Calculated properties

Task: estimate the r2SCAN+rVV10 result for the ligand transfer F* + HfCl4 → Cl* + HfFCl3, which hands Cl to a top Si atom (originally bonded to 3 O and 1 F) on α-cristobalite SiO<sub>2</sub>(101) at a surface fluorine density of 4.9 nm⁻² (1.63 nm² surface cell) (remark: not checked against measurements).
Answer: E<sub>ads</sub> of the reactant prior to reaction (more negative = stronger binding) -0.45 eV, reaction energy from the separated reactants to the separated products 0.34 eV, ΔE from separated reactants to adsorbed products, prior to desorption -0.17 eV and product desorption energy 0.51 eV

Q: What does r2SCAN+rVV10 give for the etch step (*Ge)GeCl3 + Cl(g) → *Ge• + GeCl4(g) (Cl• breaking the last Ge-Ge back bond; once the site has reacted with 2 HCl) on Ge(111), with one H on each top Ge atom (1.25 nm² cell) (remark: not checked against measurements; without the halogen atom's spin-orbit coupling)?
A: The E<sub>ads</sub> of the reactant prior to reaction (more negative = stronger binding) is -0.37 eV.

Q: What does HSE06-D3(BJ)//r2SCAN+rVV10 with a CCSD(T) cluster correction give for the etch step (*Si)3SiCl + H2O(g) → (*Si)2SiCl(OH) + *SiH (H2O breaking the Si-Si back bond) on Si(111), with one Cl on each top Si atom (1.15 nm² cell) (remark: not checked against measurements)?
A: The E<sub>ads</sub> = E(surface + reactant) − E(surface) − E(reactant) is -0.09 eV and the product energy relative to the separated reactants is 0.50 eV.

Q: What does RPBE//r2SCAN+rVV10 give for the etch step (*N)2(*NH)Si(SH) + HF(g) → (*N)2(*NH)SiF + H2S(g) (HF replacing SH) on β-Si<sub>3</sub>N<sub>4</sub>(0001) slab capped with 6.0 NH<sub>2</sub>/nm² and 6.0 NH/nm² (1.50 nm² surface cell) (remark: not checked against measurements)?
A: The E<sub>ads</sub> = E(surface + reactant) − E(surface) − E(reactant) is -0.40 eV.